Simulation summary

1. (100) AcNi$_{2}$As$_{2}$ surface (space group P2$_{1}$/m, #11), no spin: r²SCAN surface energy 0.88 J/m2
2. Sr32RhSn15 (space group Im-3m): r²SCAN volume 42.1 Å³/atom
3. (010) Ac$_{2}$GaN$_{3}$ surface (space group C2/c, #15), against: GaN: r2SCAN+rVV10 (remark: about 1.3 eV more on a face of like energy) semilocal ionisation energy 2.28 eV, semilocal electron affinity 0.18 eV
4. hcp Ir (space group P63/mmc): r²SCAN bulk modulus 376 GPa; vs expt.: Ir (fcc, Fm-3m): bulk modulus 370 GPa
5. Co$_{13}$Ni$_{3}$ (space group Amm2, #38): r²SCAN net moment 1.59 μB/atom
6. CaHf$_{2}$SnS$_{6}$ (space group P2$_{1}$/m, #11): r2SCAN+rVV10 volume 22.4 Å³/atom
7. Na$_{8}$Ti$_{8}$S$_{31}$ (space group P1, #1): r2SCAN+rVV10 energy of formation -1.15 eV/atom
8. LaMgSn (space group Pnma), (013) surface: r²SCAN work function 3.32 eV